DFT results

We ran r²SCAN, with independent particles on Al3 Ir1 Sc3 Si2 (P-62m) (gap: HSE06, wavelength: 193, period: 100, width: 30, height: 150) and found that its film's refractive index n at 193 nm is 1.67 and its film's extinction coefficient k at 193 nm is 2.39.